{"compound": "Zn2Ga3AlO8 (zinc gallium aluminum oxide)", "space_group": "R-3m, rhombohedral", "method": "LDA", "remark": "doubtful: it includes the strain energy of another functional's geometry", "formation energy [eV/atom]": -2.32}
{"compound": "intermetallic YPt2Ni", "space_group": "P4/mmm, tetragonal", "method": "LDA", "formation energy [eV/atom]": -0.79}
{"compound": "intermetallic Ag4Cu5", "space_group": "I4/mmm, tetragonal", "method": "PBEsol", "formation energy [eV/atom]": 0.04}
{"compound": "Sr2IrGe (strontium iridium germanide)", "space_group": "R3m, rhombohedral", "method": "LDA", "formation energy [eV/atom]": -0.49}
{"compound": "ScAgHfTe4 (scandium silver hafnium telluride)", "space_group": "Imma, orthorhombic", "method": "PET-MAD-S 1.6 (machine-learned potential)", "formation energy [eV/atom]": -0.97}
{"compound": "HfSi (hafnium silicide)", "space_group": "F-43m, cubic", "method": "HSE06", "remark": "doubtful: it includes the strain energy of another functional's geometry", "formation energy [eV/atom]": 0.52, "measured": "HfSi (Pnma): formation enthalpy = -142 kJ/mol (298 K)"}
{"compound": "intermetallic Ba2Cu3", "space_group": "R-3m, rhombohedral", "method": "r2SCAN", "formation energy [eV/atom]": 0.07}
{"compound": "intermetallic MgCu5Sn", "space_group": "P4/mmm, tetragonal", "method": "PBEsol", "formation energy [eV/atom]": 0.05}
{"compound": "ZrNi4Zn2Ge (zirconium nickel zinc germanide)", "space_group": "P4/mmm, tetragonal", "method": "optB88-vdW", "formation energy [eV/atom]": -0.32}
{"compound": "intermetallic Ir4Ru5", "space_group": "I4/mmm, tetragonal", "method": "PET-OMat-S (machine-learned potential)", "formation energy [eV/atom]": 0.04}
{"compound": "LiAgHgSnS3Te", "space_group": "Cc", "method": "PBEsol", "formation energy [eV/atom]": -0.37}
{"compound": "Ga4Al3N2As5", "space_group": "Imm2, orthorhombic", "method": "r2SCAN", "formation energy [eV/atom]": -0.39}
{"compound": "CrFe2Al", "space_group": "F-43m", "method": "PBEsol", "remark": "doubtful", "formation energy [eV/atom]": -0.06}
{"compound": "Nb4CrCN4", "space_group": "I4mm", "method": "r2SCAN", "remark": "doubtful: it includes the strain energy of another functional's geometry", "formation energy [eV/atom]": -0.98}
{"compound": "intermetallic ThBi", "space_group": "R-3m, rhombohedral", "method": "SOGGA11", "formation energy [eV/atom]": -0.26}
{"compound": "Ti3S4Te2", "space_group": "P-3m1", "method": "mBEEF", "remark": "doubtful: it includes the strain energy of another functional's geometry", "formation energy [eV/atom]": -1.20}
{"compound": "Cd2SnCuSe4 (cadmium tin copper selenide)", "space_group": "Imm2, orthorhombic", "method": "LDA", "remark": "doubtful: it includes the strain energy of another functional's geometry", "formation energy [eV/atom]": -0.07}
{"compound": "HgInSbSe", "space_group": "R3m, rhombohedral", "method": "PBEsol", "formation energy [eV/atom]": -0.16}
{"compound": "Fe3Pt2Pd5", "space_group": "P4/mmm", "method": "HSE06", "remark": "doubtful: it includes the strain energy of another functional's geometry", "formation energy [eV/atom]": -0.29}
{"compound": "NaPdAu3C6N6", "space_group": "P312, trigonal", "method": "vdW-DF3-opt2", "remark": "doubtful: it includes the strain energy of another functional's geometry", "formation energy [eV/atom]": 0.36}
{"compound": "BeHg3Te3S", "space_group": "R3m, rhombohedral", "method": "PET-OMAD-S (machine-learned potential)", "formation energy [eV/atom]": -0.20}
{"compound": "BaMn2NP", "space_group": "Cmcm", "method": "r²SCAN-L", "remark": "not the ground state; doubtful: it includes the strain energy of another functional's geometry", "formation energy [eV/atom]": -0.50}
{"compound": "TiTeSe4O12", "space_group": "P-1", "method": "MACE-MPA-0 (machine-learned potential)", "formation energy [eV/atom]": -1.33}
{"compound": "Hf2V2CN3", "space_group": "Cmmm, orthorhombic", "method": "PBEsol", "formation energy [eV/atom]": -1.33}